Calculated properties

Bi2SSe2 (R3m), sheet, 1 layer
functional: optB86b-vdW
remark: doubtful
electron affinity: 5.46 eV

MoSe2Te2W (Cm, monoclinic), 2D sheet, 1 monolayer
functional: DFT-LDA
electron affinity: 4.02 eV

(110) AlF6NaTl2 surface (Fm-3m, cubic), film 11.7 angstroms in thickness
functional: vdW-DF3-opt2
electron affinity: 2.99 eV

Sn4OF6 (P212121), (010) surface, 10.7 Å film
functional: r2SCAN meta-GGA
electron affinity: 2.23 eV

(010) Pb3S2Se surface (P21/m, monoclinic), film 8.4 angstroms in thickness
functional: TASK
electron affinity: 2.30 eV

VSn2S2Se4 (Cm), sheet, 1 layer
functional: HSE06+D3(BJ)
remark: doubtful
electron affinity: 5.58 eV

CdI2-type S2Si, 2D sheet, 3-layer slab
functional: r²SCAN+D3(BJ)
electron affinity: 4.98 eV

(11-20) Ga3N2P surface (P3m1, trigonal), film 6.8 angstroms in thickness
functional: r²SCAN+D3(BJ)-ATM
electron affinity: 4.12 eV